DFT results

Within LDA, MgCd3S3Se (#6) is found to have a formation energy of -0.86 eV atom⁻¹.
Within r²SCAN, Li4Ta3NbO12 (#229) is found to have a formation energy of -2.74 eV atom⁻¹.
ZrTi3C4 (#47) was studied in r²SCAN, where its formation energy equals -0.98 eV atom⁻¹.
Within OFR2, SrLiZn2Ga (#44) is found to have a formation energy of -0.21 eV atom⁻¹.